At the r²SCAN+rVV10 level, CaMgK2I6 in Pm shows an average K-site bond length (first coordination sphere) of 3.638 angstrom.